First-principles data

[HISS] Mg substituting for Ga near the a-HfO2/a-InGa3Zn2O8 interface, 2.9 Å into the amorphous InGa3Zn2O8 from interface 1 (remark: one site in one model; shallow levels aren't counted): stable charge with the Fermi level at the VBM of amorphous InGa3Zn2O8 = 1 e, stable charge with the Fermi level at the CBM of amorphous InGa3Zn2O8 = -1 e
[DFT-HSE06] an O vacancy with added 2 H near the interface of amorphous Al2O3 on amorphous InGa3Zn2O8, 5.2 Å into the amorphous Al2O3 from interface 1 (remark: one site in one model; shallow levels aren't counted; the passivant doesn't stay bonded at the defect): stable charge with the Fermi level at the VBM of amorphous InGa3Zn2O8 = 4 e, stable charge with the Fermi level at the CBM of amorphous InGa3Zn2O8 = 2 e